DFT results

compound; space group; case; method; remark; result
a Si dangling bond (backed by three O) with P in place of the Si near the interface of SiO2 on Si(110); -; 4.3 Å into the amorphous SiO2 from interface 2; HISS; "one site in one model; not checked against measurements"; passivation reaction energy (negative if exothermic) exchanging atoms with black P and Si (Fermi level at mid-gap of Si) 1.04 eV
Al-substituted polar orthorhombic Hf0.5Zr0.5O2 with Al on 12.5% of cation sites and 3.12% of the O sites vacant to compensate it; -; biaxially strained (0%) (001) film, one Hf14Zr14Al4O62 special quasi-random supercell, monodomain state, direction 1 the long axis and direction 3 the polar axis, with P measured from fluorite; r²SCAN+rVV10; "not checked against measurements; a more distorted form of the stress-free polar phase is lower; linear only in small strains"; "elastic constant C44 77 GPa; elastic constant C55 40 GPa; elastic constant C66 70 GPa"
dried amorphous SiO2, with strained, exposed Si and 1.4 free OH per nm²; -; reaction GeCl4 → GeCl3* + Cl*, 1.45 nm² cell, gas at 10 Pa; transition-state theory on HSE06-D3(BJ)//r²SCAN+rVV10; "r2SCAN+rVV10 missed its lab check on sticking probabilities; one patch of a glass that a learned potential made; the slab has a lower form; with estimated vibrations"; log10 of the rate constant of the reaction from the adsorbed state in s⁻¹ (250 °C) 5.8
In-substituted polar orthorhombic HfO2 with In on 6.25% of cation sites and 1.56% of the O sites vacant to compensate it; -; biaxially strained (+2%) (001) film, one Hf30In2O63 special quasi-random supercell, monodomain state, direction 1 the long axis and direction 3 the polar axis, with P measured from fluorite; DFT (r2SCAN); not checked against measurements; piezoelectric constant d33,f of a clamped film (along its normal) -4.97 pm/V
HNEtMe adsorbed on bare CoSi2(111), ending in a Si-Co-Si trilayer; -; molecular adsorbate, areal density 0.91 nm⁻²; vdW-DF2; not checked against measurements; adsorption energy (negative if bound) -0.85 eV
4H-SiC; -; defect pair of boron on the carbon site and boron on the carbon site, 4H polytype, charge -1, spin 1/2, on the quasi-cubic site of C and the quasi-cubic site of C, about Cs symmetry, nucleus: Si with 2 C at 1.87 to 1.88 Å and 2 B at 1.96 Å, 1.96 Å from the atom with the most spin; PBEsol on HSE06 geometries; the isotropic part lacks core polarization; "isotropic ²⁹Si hyperfine coupling a 7.44 MHz; axial ²⁹Si hyperfine coupling b (A∥ = a + 2b) -19.7 MHz"
aqueous oxidation of the Si-Si bond of SiH2(OH)-SiH2PH2 (a cluster model of phosphorus-doped silicon) by H2O2; -; stepwise oxidation mechanism, 3 additional explicit waters, etchant concentration 1 mol/L; PBE0-D3(BJ)/SMD//B3LYP-D4; "this method missed its lab check; in ωB97M-V/SMD it lies below a neighboring minimum, so is no barrier from that side"; Gibbs energy of the first transition state relative to the separated reactants (Si-O forms and H transfer, 25 °C) 68.8 kJ/mol
an O vacancy near the interface of amorphous HfO2 on amorphous Al2O3; -; 0.9 Å into the amorphous HfO2 from interface 1, total charge 0, reaction: among the atoms of the O vacancy + H2, a step that breaks Hf-H, Hf-H and Al-H and forms Hf-H, Hf-H and Al-H; HISS; "one path at one site in one model; not checked against measurements"; reaction energy (final less initial state) 0.00 eV
adsorbate-free W (110) facet; -; "surface W atom (bonded to 10 W, and to Cl of the adsorbate; level with the adsorbate-free surface's top heavy atom; one of 5 alike) beside reacted Si2Cl6 (split into ClSi (on W), Cl2Si (on W) and 3 × Cl (on W)), surface coverage 0.88 nm⁻²"; r²SCAN+rVV10; other products may be lower; "shortest bond length W-W 2.69 Å; longest bond length W-W 3.17 Å; bond length W-Cl (to the adsorbate) 2.56 Å"
freestanding rutile-type TiO2 (P42/mnm) nanosheet with (001) faces and a thickness of 3 cation layers; -; adsorbates: none, symmetry: constrained; HSE06 on r²SCAN+rVV10 geometries; "not checked against measurements; keeps its phase only while its symmetry is held; the k-mesh can miss a band edge"; "ionisation energy (mean of both faces) 6.33 eV; electron affinity (mean of both faces) 3.33 eV; theoretical band gap (counting any surface states) 3.0 eV"
Al solute at the Ir Σ5(210)[001] STGB (fcc); -; solute in place of Ir, solute density per area 1.21 nm⁻²; PBEsol + Landauer transport; "the same calculation in r2SCAN missed its lab check on pure metals' clean boundaries; may not be converged"; "specific resistance added to the clean boundary's 0.111 fΩ m²; specific resistance 0.559 fΩ m²; mean electron reflection probability 53.6 %; Landauer conductance per area 0.9584 ×10¹⁵ S/m²"
amorphous indium-gallium oxide (3:1 In:Ga); -; "O atom (of a hydroxyl; neighbours In at 2.21 Å (which has 6 O), In at 2.25 Å (6 O), In at 2.41 Å (7 O); H at 0.973 Å; 0.97 Å from the defect) at interstitial H (charge +1; as a hydroxyl; nearest metals In at 2.7 Å, In at 2.8 Å, In at 2.8 Å, Ga at 3.0 Å and In at 3.2 Å), broadening of 1 eV, energy axis shifted so the ZnO peak matches experiment"; r²SCAN with half a core hole; "such values missed their lab check; a learned potential made the glass; includes a lasting rearrangement of the glass"; "onset of the O K-edge absorption (where the cross-section reaches 0.25 Mb) 533.56 eV; centroid of the O K-edge absorption (over 528 to 548 eV) 539.64 eV; peak energy of the O K-edge absorption (1st of 3 peaks) 535.6 eV; peak energy of the O K-edge absorption (2nd of 3 peaks) 538.1 eV; peak energy of the O K-edge absorption (3rd of 3 peaks) 539.8 eV"
InGaZnO4 in a low-density amorphous state at 4.75 g/cm³; -; "Ga atom (bonded to 5 O; 3.60 Å from the defect) at an O vacancy (charge 0; the missing O was bonded to 3 In; nearest metals In at 1.9 Å, In at 2.1 Å, In at 2.4 Å, Ga at 3.3 Å and Ga at 3.6 Å)"; DFT (r2SCAN); "not checked against measurements; a learned potential made the glass; with the core hole its sign may differ"; "initial-state Ga 1s binding-energy shift (relative to its element's mean in the defect-free film) -0.07 eV; initial-state Ga 1s binding-energy shift (relative to the same atom without the defect) 0.25 eV"
bare (110) face of molybdenum; -; "reaction SiMe2(NMe2)2 → C6H17N2Si* + H* (by C-H scission; SiMe2(NMe2)2 = bis(dimethylamino)dimethylsilane), 10 Pa gas pressure, 1.12 nm² cell"; transition-state theory on rev-vdW-DF2//r²SCAN+rVV10; "this method missed its lab check on sticking probabilities; with estimated vibrations"; "log10 of the reverse rate constant in s⁻¹ (250 °C) 1.6; log10 of the reaction probability per collision (250 °C) 0.0"
[Ru(C6H4O2)(H2O)4](aq); -; "octahedral, singlet, ligand bound by 2 phenolic O; ligand, in any protonation state: catecholate"; ωB97M-V/SMD//B3LYP-D4 with 12 explicit outer waters; -; total intrinsic atomic orbital charge on the outer waters 0.01 e
zinc blende GaN with Be on 6.25% of the cation sites and compensating vacancies on 2.08% of the N sites; -; stress-free, one quasi-random Ga45Be3N47 cell; DFT (LDA); not checked against measurements; energy relative to the wurtzite phase -5.4 meV per formula unit
Cu; Fm-3m; pair of substitutional ruthenium (replacing copper) and interstitial hydrogen atoms, 108-site cell, d_pair = 1.73 Å, 4 host neighbors in common, CN(H–Cu) = 5; RPBE on rescaled r²SCAN geometries; not checked against measurements; binding energy (positive if they attract) 0.349 eV
gas-phase reaction GeH3F → GeH2F + H; -; -; a collision-limit estimate on r²SCAN-D4//PBE0-D3(BJ); not checked against measurements; "log10 of an upper bound on the high-pressure rate constant in s⁻¹ (200 °C) -20.4; log10 of an upper bound on the high-pressure rate constant in s⁻¹ (300 °C) -13.8; log10 of an upper bound on the high-pressure rate constant in s⁻¹ (400 °C) -9.2"
Σ11 (113)[1-10] symmetric tilt grain boundary in diamond-cubic Si; -; -; DFT-PBEsol; not checked against measurements; grain boundary energy 0.368 J/m²
cleavage of the Si–Si bond in the Si cluster model Si(SiH3)2(OH)-SiH3 by HF in water; -; 1 further explicit water, etchant at 1 mol/L, associative path; PBE0-D3(BJ)/SMD//B3LYP-D4; this method missed its lab check; "Gibbs energy of the reactant complex relative to the separated reactants (25 °C) 15.9 kJ/mol; Gibbs energy of the first transition state relative to the separated reactants (Si-F forms and H transfer, 25 °C) 100.4 kJ/mol; Gibbs energy of the first intermediate relative to the separated reactants (adduct, 25 °C) 67.1 kJ/mol; Gibbs energy of the second intermediate relative to the separated reactants (with the bond broken and a new group on the center, 25 °C) 136.8 kJ/mol; Gibbs energy of the third transition state relative to the separated reactants (H transfer, 25 °C) 141.2 kJ/mol; Gibbs energy of the product complex relative to the separated reactants (25 °C) -65.7 kJ/mol"
HfO2, tetragonal, S.G. P42/nmc, 6.25% of cation sites occupied by Ti; -; stress-free, Hf30Ti2O64 SQS supercell, one configuration; DFT (r2SCAN); "not checked against measurements; the tetragonal cell is distorted, and is tetragonal only on average; the cell is held, and may deform if free"; mean optical permittivity 4.79
monoclinic HfO2; P21/c; molybdenum on the hafnium site, N↑ − N↓ equivalent to 2 μB at q = -2 and 1 μB at q = -3; HISS; "one charge is never the lowest (negative U); one charge would lose its carrier to a band; such values missed their lab check"; vertical photoionization energy (electron release from charge -3) 1.51 eV
gas-phase reaction GeH3(vinyl) → GeH4 + C2H2; -; -; transition-state theory on ωB97M(2)//PBE0-D3(BJ); not checked against measurements; "log10 of the high-pressure rate constant in s⁻¹ (200 °C) -29.3; log10 of the high-pressure rate constant in s⁻¹ (300 °C) -21.8; log10 of the high-pressure rate constant in s⁻¹ (400 °C) -16.4"
Ir2Si (iridium silicide); Pnma; r2SCAN-optimized geometry with lattice parameters b < a < c; r²SCAN+SOC; -; mean Fermi velocity 3.14 ×10⁵ m/s